Calculated properties

- rutile SnO2 (P42/mnm), Fe on Sn's site, charge +1, 3 unpaired electrons, no free-carrier scattering, averaged over directions: HSE06 (partly with r2SCAN force constants) + T-matrix and Boltzmann transport (remark: the same calculation in r2SCAN missed its lab check on dopants that give free carriers; the defect's scattering is probably a little low; leaves out scattering by the defect's spin or reorientation; the change in the bonds probably reaches beyond the atoms calculated) lattice thermal conductivity at 300 K for a defect concentration of 1 × 10¹⁷ cm⁻³ 47.7 W m⁻¹ K⁻¹, lattice component of the thermal conductivity at 300 K with 1 × 10¹⁸ defects per cm³ 47.6 W m⁻¹ K⁻¹, lattice thermal conductivity (LTC) with 1 × 10^19 defects/cm^3 at T = 300 K 46.3 W m⁻¹ K⁻¹, lattice thermal conductivity (LTC) with 1 × 10^20 defects/cm^3 at T = 300 K 38.1 W m⁻¹ K⁻¹, lattice thermal conductivity (LTC) with 1 × 10^21 defects/cm^3 at T = 300 K 20.4 W m⁻¹ K⁻¹
- reaction ScCpCl* → Sc(Cp)* + Cl* on Sc/Si-terminated ScSi(010) (axes c < a < b): r2SCAN+rVV10//rev-vdW-DF2 (remark: this method puts whole depositions too far uphill; the program warned about an electronic state) reaction energy at infinite separation of the adsorbed species 0.78 eV
- bare W(110), reaction MoCl5 → MoCl4* + Cl*, 1.13 nm² cell: optB88-vdW//r2SCAN+rVV10 (remark: not checked against measurements) energy of the adsorbed products relative to the separated reactants -6.12 eV
- fluorinated α-Al2O3(0001), with 15.3 F per nm², reaction AlCl2* + F* + SiCl4(g) → AlCl3* + SiFCl3(g) at a top Al atom (originally bonded to 3 O and 3 F), 1.37 nm² cell: HSE06-D3(BJ)//r2SCAN+rVV10 (remark: not checked against measurements; a state may be metastable) reaction energy for uptake of the ligand 0.76 eV
- Ni2Al3 (P-3m1), off-center C on Ni's site: PBEsol + defect scattering theory (remark: not checked against measurements) direction-averaged residual resistivity per atomic percent in the dilute limit 41.5 μΩ cm per at.%
- free-standing (101) slab of polar orthorhombic (Pca21) ZrO2 with 12 cation layers, uncapped clean surfaces, c-axis polar, sides named for the polarization inherited from the bulk on cutting: r2SCAN+rVV10 (remark: not checked against measurements; the film left that phase as it relaxed, and what it became depends on the search) interlayer spacing between cation layers 7 and 8 (numbered from the positively polarized surface) 1.808 angstrom, interlayer spacing between cation layers 8 and 9 (numbered from the positively polarized surface) 1.834 angstrom, interlayer spacing between cation layers 9 and 10 (numbered from the positively polarized surface) 1.762 angstrom, interlayer spacing between cation layers 10 and 11 (numbered from the positively polarized surface) 2.047 angstrom, interlayer spacing between cation layers 11 and 12 (numbered from the positively polarized surface) 1.502 angstrom
- Cl_O in a-InGaZnO4, O site with d(O–Zn) = 1.91 Å and d(O–In) = 2.16, 2.16, 2.29 Å in the defect-free cell, ε_F at CBM, μ = ½E(Cl2) and ½E(O2): r²SCAN (remark: a learned potential made the glass; not checked against measurements; one site in one model; in a larger cell the conduction band may take its electrons) E^f (q = -1) 4.69 eV
- Pd2Si (P-62m), randomly placed Pd vacancies, 12.2 per 100 lattice sites, or 18% of the Pd sites: r2SCAN on PBEsol geometries (remark: a cell changed shape, which a film might not allow) approx. Si share of PDOS(E_F) 19 %, approx. Pd share of PDOS(E_F) 81 %
- AlN(10-10) surface with one terminal Al-F bond per top-layer Al and one terminal N-H bond per top-layer N, etch step *AlF + HCl(g) → *AlF-Cl + H (on 1 N) (HCl splitting its H-Cl bond), 0.93 nm² surface cell: rev-vdW-DF2//r2SCAN+rVV10 (remark: not checked against measurements) pre-reaction adsorption energy (negative = favorable) -0.39 eV, E_rxn (product minus isolated reactants) 0.66 eV
- AlBr adsorbed on the Al-terminated Al3Ta(110) surface: r2SCAN+rVV10//rev-vdW-DF2 (remark: the same calculation in rev-vdW-DF2 missed its lab check on binding energies; the surface itself rearranges; some starts fell apart, so it may be short-lived) ΔG of adsorption at 200 °C and a pressure of 10 Pa, harmonic adsorbate model -0.65 eV, ΔG of adsorption at 300 °C and a pressure of 10 Pa, harmonic adsorbate model -0.41 eV, ΔG of adsorption at 400 °C and a pressure of 10 Pa, harmonic adsorbate model -0.17 eV
- gas-phase dissociation MoCl4(OtBu) → MoCl4 + OtBu: PBE0-D3(BJ)//ωB97X-D3(BJ) (remark: not checked against measurements) dissociation energy at 0 K 2.40 eV
- wurtzite CdSe (P63mc), La replacing Cd (La_Cd), μ_i = μ_i(pure element) for every species: rev-vdW-DF2 with HSE06 band edges (remark: not checked against measurements) formation energy ΔE_f with the Fermi level at the center of the bandgap -2.70 eV, favoured charge state with the Fermi energy at the middle of the band gap 1 e
- atomic O adsorbed on Ru(0001): rev-vdW-DF2 Bader charge on the adsorbate (net) -0.87 e, ΔWF on adsorption, 1.02 nm² per adsorbate 0.04 eV, highest harmonic vibrational frequency of the adsorbate 467 cm⁻¹
- (Ca, Hf)-codoped w-AlN with Ca on 4.17% and Hf on 4.17% of cation sites, zero stress, one Al44Ca2Hf2N48 special quasirandom structure (SQS): HSE ε_⊥(0) relative to c at fixed strain 8.13, ε_33^S (static) 10.11
- N on O's site in amorphous In-Zn oxide (In:Zn = 2:1), at an O site originally bonded to Zn at 1.98 Å, In at 2.12 Å, In at 2.12 Å, In at 2.59 Å: DD-PBE0 (remark: a learned potential made the glass; not checked against measurements, and a related check on crystals missed; a single hole may be bound too weakly; one site in one model) effective U of the defect -0.09 eV
- H-saturated 4H-SiC(11-20), reaction SiH2(g) + H* → SiH3* (insertion in a surface bond) at a surface Si atom, 1.07 nm² surface cell: r2SCAN+rVV10 Bader partial charge of the reacting hydrogen atom at the transition state -0.78 e
- the reaction cyclo[C(CH2CH3)(SiI3)CHCHCHCH]* → cyclo[C(CH2CH3)(SiI2)CHCHCHCH]* + I* on Ni-terminated δ-Ni2Si(100) (axes b < a < c): rev-vdW-DF2 Si-I bond length in the transition state (breaking bond) 2.54 angstrom, imaginary frequency of the transition state (magnitude, rigid slab) 51 cm⁻¹, net Bader charge of the adsorbate at the transition state -0.14 e, zero-point energy correction to the forward activation energy -0.01 eV
- clean (110) surface of RuAl, S atom (in FS; bonded to F, and to 2 Ru of the surface) of reacted SF4 (split into FS (on Ru), F (on Al) and 2 × F (on Al and Ru)), surface coverage 1.00 nm⁻²: PBEsol ΔSCF on r2SCAN+rVV10 geometries (remark: not checked against measurements; other products may be lower) XPS chemical shift of S 2p3/2 vs. S bonded to 4 F in SF4(g) (adsorbate-free surface work function added) -9.15 eV
- gaseous MoH2F4, name: tetrafluorodihydridomolybdenum: ωB97M-V//ωB97X-D3(BJ) Mo 4d component of the MO hosting the attached electron after geometry relaxation of the anion 75 %, F 2p component of the MO hosting the attached electron after geometry relaxation of the anion 20 %, excess-electron MO fraction outside the free atoms' occupied AO shells (optimized anion) 5 %, root-mean-square (RMS) radius of the orbital occupied by the extra electron in the geometry-optimized anion 1.2 angstrom
- Si(100)-(2×1):H surface (initially one H per dimer atom) with HF added at a coverage of 0.8 nm⁻², recoil ejection of SiHF from the surface, 1.18 nm² cell, 0 K, one simulation of a 6.135 eV kick along the outward normal to the whole SiHF unit, which is anchored by 2 Si-Si bonds and whose Si sits 1.34 Å below the top atom: r2SCAN molecular dynamics normal translational energy of SiHF at t = 11.8 fs 5.14 eV, normal translational energy of SiHF at t = 22.3 fs 3.66 eV, normal translational energy of SiHF at t = 37.3 fs 1.92 eV, normal translational energy of SiHF at t = 61.3 fs 0.60 eV, normal translational energy of SiHF at t = 106.3 fs 0.25 eV, normal translational energy of SiHF at t = 157.3 fs 0.22 eV
- gas-phase reaction Bi(OH)2 → Bi(OH) + OH: PBE0-D3(BJ) (remark: not checked against measurements) bond dissociation energy at 298 K (as an enthalpy) 253.4 kJ mol⁻¹, molar reaction entropy Δ_rS_m at 298 K and 1 bar 127 J/(mol K)
- sinoite (Si2N2O), F–O complex (F_O–O_N), most stable geometry for each charge state: HSE (remark: not checked against measurements) ΔV_rel (q = -2, E_F = E_V) 4.9 Å3, relaxation volume ΔV_rel of the -2 charge state, Fermi energy at the conduction band edge -13.7 Å3, ∂E^f/∂ε_biax, (001) plane, tensile ε > 0, q = -2, E_F = VBM 31 meV/%, dE^f/dε under [100] uniaxial tension, charge state -2, E_F = E_V -122 meV/%
- ScAl7N8 (Cm), Co replacing Sc (Co_Sc), ordered alloy: DD-RSH-CAM (remark: this method missed its lab check) lowest charge state that is stable -1 e
- amorphous Ga-Zn-O with Ga:Zn = 1:2, Ga atom (bonded to 4 O at 1.81 to 1.89 Å), quenched sample no. 2, free of defects: LAK on r2SCAN geometries (remark: such values missed their lab check; a learned potential made the glass) ⁷¹Ga C_Q -7.7 MHz
- lone zinc adatom on suspended monolayer 1H-WS2 with one oxygen dopant replacing an S atom of the upper face: rev-vdW-DF2 on r2SCAN+rVV10 geometries (remark: the same calculation in r2SCAN+rVV10 missed its lab check) maximum binding energy over all sites, relative to the free atom (positive = bound) 0.23 eV, energy at the top of the pass-through barrier, relative to the atom far from the sheet 6.43 eV, ΔE at the most stable site, relative to an adatom on the defect-free sheet -0.09 eV, energy difference between the penetration transition state and an adatom on the pristine sheet, positive if the transition state is higher 6.58 eV
- amorphous SiO2 with a monoclinic HfO2(001) overlayer, O atom (bonded to 1 H at 0.97 Å and 2 Si at 1.74 to 1.75 Å; bonded to the added H; 6.3 Å into the amorphous SiO2 from the interface) at interstitial H (charge +1; 6.7 Å into the amorphous SiO2 from the interface) in a stack: r2SCAN ΔSCF on HSE06 geometries (remark: atoms' shifts narrowly missed their lab check; one small model of the interface) O 1s binding energy shift with respect to the same atom without the defect 4.23 eV
- wurtzite AlN with Li on 8.33% of the cation sites and Ti on 16.7% of the cation sites, stress-free, one quasi-random Al36Ti8Li4N48 cell: r²SCAN ε_⊥(0) relative to c at fixed strain 9.46, ε_33^S (static) 11.61
- gas-phase ion-pair formation e⁻ + Ni(EtCp)2 → Ni(EtCp)⁺ + EtCp⁻ + e⁻: r2SCAN-D4//ωB97X-D3(BJ) (remark: not checked against measurements; a ground state's spin is unsure) thermochemical onset at 0 K 8.57 eV
- bond-breaking step that turns adsorbed AlHI2 into adsorbed AlI2 plus hydrogen adatom on Al/Ir-terminated IrAl(110): harmonic transition-state theory on RPBE//rev-vdW-DF2 log₁₀(k_−1/s⁻¹), reverse step, per site with θ = 1 for each reacting adsorbate, T = 300 °C 10.8, base-10 logarithm of the reactive sticking coefficient at 300 °C 0.0
- zinc-blende AlAs (F-43m), C on Al's site, neutral, 1 unpaired electron: GGA-PBEsol (remark: from a small supercell, whose images affect the defect strongly) on-site IFC of C (isotropic) 9.0 eV/Å²
- bare Mo(110), ordered monolayer of the sulfonic acid C8H18O3S (R-SO3H → RSO3* + ½ H2, R = octyl), 4.77 molecules per nm², 1 per cell: rev-vdW-DF2 total number of gauche linkages in the tails 0 per cell, number of adsorbate–surface bonds averaged over the molecules 3 per molecule, average distance from the adsorbate's O to the surface Mo atoms it is bonded to 2.24 angstrom
- 2H-WSe2 (P63/mmc) with Ta on 2% of the W sites (3.2×10²⁰ cm⁻³), bulk layered crystal, periodic array of neutral dopants, at the undoped r2SCAN+rVV10 lattice, no spin-orbit coupling: TASK on r2SCAN+rVV10 geometries (remark: not checked against measurements) hole–dopant scattering potential (rms matrix element × cell volume) for states 1.16 Å⁻¹ apart and 0.22 eV from the band edge 25 eV Å³